Calculated properties

HSE06 on r²SCAN geometries gives interstitial Ag diffusion in tetragonal TiTaN₂ [I4₁/amd] (an ordered alloy) (remark: not checked against measurements; a hybrid on so coarse a k-mesh is unreliable in a metal) a migration barrier Em (∥ [100]) of 1.30 eV.
DFT-HSE06 predicts that a La atom occupying a Zr lattice site complexed with a N atom occupying an O lattice site in monoclinic zirconium(IV) oxide [P2₁/c] (charge +3, spin 1/2, on the O site with 3 Zr at a mean 2.09 Å, about C1 symmetry, nucleus: N with 2 O at 1.34 to 1.36 Å, 2 Zr at 2.54 to 2.58 Å and 1 La at 3.00 Å, part of the defect and with the most spin) has a p-orbital spin population in the atom's PAW sphere of 0.482 electrons.
HSE06 on r²SCAN geometries gives an O atom (bonded to 1 In and 3 Zn; 2.90 Å from the defect) at interstitial H (charge -1; as H on metal; nearest metals Zn at 1.8 Å, In at 2.0 Å, In at 2.1 Å, Zn at 2.9 Å and Zn at 2.9 Å) in amorphous indium-zinc oxide (1:2 In:Zn) (remark: such values missed their lab check; a learned potential made the glass; usually not the lowest form at this charge; includes a lasting rearrangement of the glass; the sign means little, as η is near 1) a C_Q (e²qQ/h) of ¹⁷O of 2.03 MHz.
DFT-PBEsol gives the band of the umbrella of CH3 bonded to N (4 modes per cell) at the reacting site after the step O-SiMe3* + SiH(NMe2)3 → O-SiH(NMe2)2* + SiMe3(NMe2) (earlier: SiMe3(NMe2) binds at O-H and loses NMe2 as HNMe2) on α-cristobalite SiO₂(101) surface with 4.9 single silanol groups per nm² (1.6 nm² cell) (remark: such values missed their lab check in r2SCAN+rVV10; the product may have lower forms) an intensity-weighted harmonic frequency ΣI_iω_i/ΣI_i of 1384 cm⁻¹.
LAK on r²SCAN geometries predicts that an In atom (bonded to 5 O; to 6 O without the defect; 2.81 Å from the defect) at an O vacancy holding two H (charge +2; as one H on metal and a hydroxyl; the missing O was bonded to 3 In and 1 Ga; nearest metals Ga at 1.8 Å, In at 2.2 Å, In at 2.5 Å, In at 2.8 Å and In at 3.6 Å) in amorphous oxide with a metal composition of In:Ga:Zn = 10:1:1 (remark: such values missed their lab check, which had only other elements; a learned potential made the glass; includes a lasting rearrangement of the glass) has a C_Q(¹¹⁵In) of 261 MHz.
DFT-r2SCAN predicts that a Se-site vacancy complexed with H at an interstitial site in cubic zinc monoselenide (charge -1, C2v symmetry, local vibrational mode: the highest of 3, an asymmetric Zn-H-Zn stretch) (remark: the cell may be too small; rough, as the stretch pulls hard on its neighbours) has a change in harmonic wavenumber upon deuteration at the defect's H site of -406.4 cm⁻¹ and a harmonic isotopic frequency ratio ω_H/ωD (D substituted for the H atom of the defect) of 1.410.
DFT-r2SCAN predicts that a C atom occupying an O lattice site complexed with Cu at an interstitial site in monoclinic hafnium(IV) oxide [P2₁/c] (charge -1, on the O site with 4 Hf at 2.14 to 2.25 Å) (remark: such values missed their lab check) has an initial-state O 1s ΔBE referenced to the defect-free host (1 atom, distance to defect center 3.4 Å, algebraic minimum over 2 nonequivalent sites at that distance) of -0.40 eV, an initial-state O 1s core-level shift (CLS, binding-energy scale) from pristine bulk for one atom in the shell 3.4 Å from the defect center, higher in value of the shell's 2 site classes of -0.24 eV and an O 1s XPS binding energy shift from the pristine host (initial-state approximation, one atom 5.0 Å away from the defect center) of -0.37 eV.
DFT-HSE06 predicts that an O vacancy near the interface of HfO2/SiO2 on Si(001) (model 2) (2.8 Å into the amorphous SiO2 from interface 3, the second interface of SiO2 with HfO2, at a site bonded to 2 Si) (remark: one site in one model; a metastable level; the carrier is trapped on other atoms nearby; its rebonding leaves an atom further out short of a bond; the defect moves or rebonds away from this site; not converged with the cell's size; this method missed its lab check; includes rebonding) has a 1D configuration coordinate offset ΔQ, charge states +2/+1 of 16.3 amu^½ Å.
ωB97M-V/SMD//B3LYP-D4 predicts that water attack on cluster-modeled InP (In(OH)₂(H₂O)-PH₂) with In-P bond rupture in aqueous solution (4 further explicit waters, in pure water, hydrolysis) (remark: this method missed its lab check; the metal has fewer neighbors than in many solids, so may react far more easily than its film; the metal may hold too few waters; ωB97M-V's barriers on metals are below measured ones) has a gas-phase ΔEel part of the activation Gibbs energy at 25 °C of 132.0 kJ/mol, a continuum solvation term of the activation Gibbs energy ΔG‡ at 25 °C of -21.9 kJ/mol, a zero-point energy contribution to the Gibbs free energy of activation at 25 °C of -13.9 kJ/mol, a thermal contribution to the activation enthalpy (excluding zero-point energy) at 25 °C of -3.2 kJ/mol and a −TΔ‡S (25 °C) of 6.7 kJ/mol.
DFT-PBEsol predicts that vacancy-assisted diffusion of substitutional Sn on Ni sites in fcc nickel (path: the lowest for long-range travel) (remark: the same calculation in RPBE missed its lab check) has a lowest principal value of the elastic dipole difference, saddle point minus orientation-averaged ground state (positive = expansive) of -1.9 eV, a middle eigenvalue of ΔP = P_saddle − ⟨P_ground state⟩, with ⟨ ⟩ the average over orientations (positive for lattice expansion) of 0.7 eV and a maximum eigenvalue of the elastic dipole difference P_saddle − ⟨Pgs⟩, with ⟨ ⟩ the average over orientations (positive = expansive) of 8.8 eV.
DFT-r2SCAN gives an O atom (bonded to 4 In; 3.04 Å from the defect) at an O vacancy with one H 2.3 Å away (charge -1; as H on metal; the missing O was bonded to 4 In; the metals nearest to the vacant site are Ga at 1.6 Å, In at 2.2 Å, In at 2.3 Å, In at 2.6 Å and In at 3.7 Å) in amorphous indium-gallium oxide (3:1 In:Ga) (remark: not checked against measurements; a learned potential made the glass; it may ionize in a larger cell; metals trap two of the electrons, and in HSE06 such forms are almost never as stable as charge +1; without the cell's charged background, about 0.2 eV higher per unit of positive charge; with the core hole its sign may differ) an O 1s binding energy shift without final-state effects, relative to the O average in the defect-free film of 0.63 eV and an initial-state O 1s core-level shift (CLS) from the same atom's binding energy in the pristine structure of 0.11 eV.
LAK on r²SCAN geometries gives a Ga atom (neighbours O at 1.81, 1.82 and 1.87 Å; nearest metal Ga at 2.80 Å; 1.83 Å from the defect) with the most spin in its sphere at an O vacancy with one H 2.5 Å away (charge 0; as H on metal; the missing O was bonded to 2 Ga and 1 Zn; the metals nearest to the vacant site are Ga at 1.7 Å, Ga at 1.8 Å, Zn at 2.4 Å, Ga at 2.9 Å and Ga at 3.1 Å) in amorphous gallium-zinc oxide (5:1 Ga:Zn) (remark: a learned potential made the glass; this form is never the stable one in HSE06) an atomic s spin population ρs in the PAW sphere of 0.061 electrons, a p-orbital spin population in the atom's PAW sphere of 0.102 electrons and a d-projected spin population within the atomic PAW sphere of 0.013 electrons.
PBEsol on rescaled r²SCAN geometries predicts that a freestanding [0001]-oriented nanowire, 0.44 nm in diameter, of hexagonal Ti (titanium) [P6₃/mmc] (4 atoms per repeat) (remark: a lower magnetic state may have been missed) has a g(EF), electronic density of states per atom at the Fermi level of 0.732 states/(eV atom).
r²SCAN-D4//ωB97X-D3(BJ) gives the gas-phase dissociative ionization e⁻ + ZrCl3(dmae) → ZrCl2(dmae)⁺ + Cl + 2 e⁻ (dmae: 2-dimethylaminoethoxo) (remark: not checked against measurements) a thermochemical threshold at 0 K of 10.62 eV.
PBEsol on r²SCAN geometries predicts that an Na atom dissolved interstitially in amorphous HfAl₂O₅ (charge +1, mean over cells) (remark: not checked against measurements; a learned potential made the glass; a lower path may be missing) has an effective migration barrier over 10 Å, measured from the lowest site of 2.19 eV.
PBEsol on HSE06 geometries predicts that a Hf atom occupying an Al lattice site complexed with a N-site vacancy in w-aluminium nitride (charge 0, spin 1, about Cs symmetry, nucleus: Hf with 4 N at 2.07 to 2.90 Å, part of the defect and with the most spin) (remark: hardly checked against measurements for such a metal; the orbital term is left out, and may be large; the isotropic part lacks core polarization) has an isotropic hyperfine coupling constant of ¹⁷⁷Hf of 14.8 MHz and a ¹⁷⁷Hf anisotropic hyperfine parameter b (A∥ = a + 2b) of 7.29 MHz.
rev-vdW-DF2 predicts that an ordered monolayer of the silanetriol C10H7F17O3Si (O-H* + R-Si(OH)3 → O-Si(OH)2R* + H2O, R = 1H,1H,2H,2H-perfluorodecyl) on hydroxylated wurtzite ZnO(0001), with 5.6 bridging OH per nm² (3.7 molecules per nm², 2 per cell) (remark: this kind of calculation missed its lab check; the polar slab has an unscreened field; such changes were mostly too negative; the silanes aren't cross-linked; protons moved, so the layer isn't quite the equation's product; includes a rearrangement of the surface) has a ΔΦ (vacuum level shift, no band bending) of 4.13 eV.
r²SCAN on HSE06 geometries predicts that Be on a lattice site complexed with Ge on a lattice site in cubic diamond (carbon) (charge -1, spin 1/2, about C3v symmetry, nucleus: C with 4 C at 1.53 to 1.55 Å, 4.95 Å from the atom with the most spin, mean of 3 alike) (remark: in a test radical the isotropic part was over 25% off the all-electron value) has an isotropic ¹³C hyperfine coupling constant of 19.5 MHz and a b(¹³C) (where A∥ = a + 2b) of 2.04 MHz.
r²SCAN+rVV10//rev-vdW-DF2 predicts that the reaction Si3H8* → SiH3SiHSiH3* + H* on Si-terminated MnP-type RhSi(011) (axes b < a < c) precovered with 4.4 PF3 per nm² (1.58 nm² cell) (remark: not checked against measurements; it may split as it lands; an adsorbed state may be short-lived) has a ΔE of reaction with adsorbates at infinite separation of -0.20 eV.
HSE06 on r²SCAN geometries predicts that an O atom (bonded to 4 Zn; 2.80 Å from the defect) at interstitial H (charge +1; as a hydroxyl; nearest metals Zn at 2.3 Å, Zn at 2.5 Å, Zn at 2.5 Å, Zn at 2.5 Å and In at 2.6 Å) in amorphous In-Zn oxide (In:Zn = 1:3) (remark: such values missed their lab check; a learned potential made the glass) has a C_Q (e²qQ/h) of ¹⁷O of 1.82 MHz.
DFT-r2SCAN gives wurtzite GaN co-doped with Li (2.08% of cation sites) and Ti (4.17% of cation sites) (stress-free, one quasi-random Ga45Ti2LiN48 cell, uniform polarization reversal through the layered hexagonal structure) (remark: the same calculation in r2SCAN+rVV10 missed its lab check; real films switch at far lower fields) an Ec (intrinsic, max. path slope, forward) of 35.5 MV/cm and an intrinsic coercive field from max. dE/dP along the path, backward switching of 35.6 MV/cm.
r²SCAN+rVV10 predicts that the polar Pca2₁ phase of ZrO₂ with 3.12 cat.% Y and H on 1.56% of anion sites (stress-free, one quasi-random Zr31YO63H cell, uniform polarization reversal through the tetragonal structure) (remark: this method missed its lab check; real films switch at far lower fields) has an Ec (intrinsic, max. path slope, forward) of 9.8 MV/cm and an intrinsic coercive field from max. dE/dP along the path, backward switching of 9.4 MV/cm.
ωB97M-V/C-PCM//B3LYP-D4 predicts that the aqueous cleavage of the Si-N bond of Si(CH3)(NH2)2-NHSiH3 (a cluster model of SiCN) by HF2⁻ with NH4⁺ (3 further explicit waters, etchant at 1 mol/L, its parts already together, associative path) (remark: this method missed its lab check; probably overstates the barrier, as another protonated group would leave first; another path, with a much lower barrier, may be taken instead; ωB97M-V's Si-N barriers are far below those from measured etch rates) has a largest free energy barrier at 25 °C measured from the reactants or any preceding minimum of 44.5 kJ/mol and a log10 of the pseudo-first-order Eyring rate constant per bond in s⁻¹ at 25 °C and 1 mol/L preassociated etchant of 5.0.
binary-encounter-Bethe (BEB) theory on G0W0 levels//ωB97X-D3(BJ) gives gaseous BCl3(PMe3) (name: trichloro(trimethylphosphine)boron) (remark: not checked against measurements) a total electron-impact ionization cross section Q_ion(10 eV) of 0.00402 Å², a total electron-impact ionization cross section Q_ion(12 eV) of 1.01 Å², a total electron-impact ionization cross section Q_ion(15 eV) of 3.89 Å², a total electron-impact ionization cross section Q_ion(20 eV) of 9.91 Å², a total electron-impact ionization cross section Q_ion(30 eV) of 18.3 Å² and a total electron-impact ionization cross section Q_ion(50 eV) of 24.7 Å².